DFT results

RPBE//r²SCAN+rVV10 run on Si(100)-(2×1), with one OH and one H on each dimer, and every OH on the same side of the row, after replacing 3.4 OH per nm² by F, removal of one surface atom as SiF4(g), 1.18 nm² cell (remark: not checked against measurements; an upper bound) finished: minimum removal energy over the sites sampled, any ligands coming from the surface = 4.36 eV